Computed values

crystal & case & method & remark & shortest Ru_ads–Ru_surf distance [Å] & longest ruthenium-carbon bond length in the adsorbate [Å] & d$_{max}$(C-C) within the adsorbate [Å] \\
\hline
Ru(CH$_{2}$CHCHCH$_{2}$) adsorbed on Ru(10$\bar{1}$5) already carrying 8.9 O adatoms per square nanometre & periodic surface cell of 1.35 square nanometres & rev-vdW-DF2 & the layer rearranges into a higher form than its reference, and a lower one may exist; the search may have missed a lower arrangement of the layer & 2.56 & 2.25 & 1.43 \\